ZrWSi2 [Imm2] by rMS-RPBEl → formation energy -0.18 eV/atom